First-principles data

crystal; symmetry; system; functional; result
SnPtS4; P3m1; 1 + 1 superlattice; rev-vdW-DF2; "Tr(κL)/3 at 300 K 28.53 W/(m K); κ_lat ⊥ c at 300 K 42.25 W/(m K); c-axis lattice thermal conductivity at 300 K 1.073 W/(m K); lattice thermal conductivity (κxx + κyy + κzz)/3 at 300 K with one isotope per element 29.32 W/(m K)"
Mg3ZnO4; Pmmm; +1.2% equibiaxial strain in (001); r²SCAN; "Tr(κL)/3 at 300 K 17.29 W/(m K); lattice thermal conductivity (κxx + κyy + κzz)/3 at 300 K with one isotope per element 17.80 W/(m K)"
rock-salt BaTe; Fm-3m; -; PET-OMAD-S+D3(BJ) (machine-learned potential); "Tr(κL)/3 at 300 K 9.007 W/(m K); lattice thermal conductivity (κxx + κyy + κzz)/3 at 300 K with one isotope per element 9.192 W/(m K)"
Zn3S2Se; P31m; -; PET-OMat-S (machine-learned potential); "Tr(κL)/3 at 300 K 13.98 W/(m K); κ_lat ⊥ c at 300 K 14.14 W/(m K); c-axis lattice thermal conductivity at 300 K 13.64 W/(m K); lattice thermal conductivity (κxx + κyy + κzz)/3 at 300 K with one isotope per element 14.59 W/(m K)"
BeZnSe2; P3m1; -; r²SCAN; "Tr(κL)/3 at 300 K 22.27 W/(m K); κ_lat ⊥ c at 300 K 24.57 W/(m K); c-axis lattice thermal conductivity at 300 K 17.67 W/(m K); lattice thermal conductivity (κxx + κyy + κzz)/3 at 300 K with one isotope per element 24.57 W/(m K)"
zinc-blende BeS; -; -1.5% equibiaxial strain in (111); PET-OMat-S (machine-learned potential); "Tr(κL)/3 at 300 K 190.6 W/(m K); κ_lat ⊥ c at 300 K 190.8 W/(m K); c-axis lattice thermal conductivity at 300 K 190.3 W/(m K); lattice thermal conductivity (κxx + κyy + κzz)/3 at 300 K with one isotope per element 208.9 W/(m K)"
In2Al2P3As; Amm2; -; PET-OMat-S (machine-learned potential); "Tr(κL)/3 at 300 K 23.64 W/(m K); lattice thermal conductivity (κxx + κyy + κzz)/3 at 300 K with one isotope per element 23.70 W/(m K)"
Al4N3P; P-43m; at 4 GPa; PET-OMat-S (machine-learned potential); "Tr(κL)/3 at 300 K 60.46 W/(m K); lattice thermal conductivity (κxx + κyy + κzz)/3 at 300 K with one isotope per element 60.47 W/(m K)"